Simulation summary

Within HSE06, monoclinic ordered MnSi0.5Ge0.5 in P2_1, #4 is found to have a computed Eg of 0.0 eV.

Within HSE06, the (100) surface of W4Mn in I4/m (6.9 Å film) is found to have a computed Eg of 0.0 eV.

A (11-20)-oriented surface of trigonal PdIrRu in P3m1, #156 (6.8 Å slab) was studied in PBEsol, where its computed Eg equals 0.0 eV.

An isolated sheet of triclinic NbS2F2 in P-1, #2 (2-layer slab) was studied in HSE06+D3, where its computed Eg equals 2.9 eV.

Within PBEsol, ScAsO4 in P21/c (remark: doubtful: two programs disagree under PBEsol) is found to have a computed Eg of 1.9 eV.

The (110) surface of Cr3Pd2 in I4/mmm (5.9 Å film) was studied in r2SCAN (remark: doubtful), where its computed Eg equals 0.0 eV.

A (010)-oriented surface of monoclinic Sn2Pt in P2_1/c, #14 (9.9 Å slab) was studied in HISS, where its computed Eg equals 0.0 eV.

A (001)-oriented surface of monoclinic ordered In0.5Al0.5Se in C2/c, #15 (12.3 Å slab) was studied in HSE06, where its computed Eg equals 1.6 eV.